Calculations on ordered Zn0.25Cd0.75Te in P-43m with HSE06+D3(BJ) (remark: doubtful: it includes the strain energy of another functional's geometry) yield a ΔH_mix relative to CdTe (F-43m) and ZnTe (F-43m) of 5.756 meV atom⁻¹.